With DFT (PBEsol), we obtain for CaMgZn2Al2 [P-3m1] (in the unit cell of BaMgZn2Al2) an electrical resistivity at 300 K of 25.7 μΩ·cm.

With DFT (r2SCAN), we obtain for Hf4AgSnN2 [P-6m2] an electrical resistivity at 300 K of 30.6 μΩ·cm.